Calculated properties

Compound	Symmetry	System	Functional	E_f [eV]
Ga2Al3As5	C2	neutral Al vacancy (site 2 of 2), 40-atom cell, from the pure elements	r2SCAN meta-GGA	4.47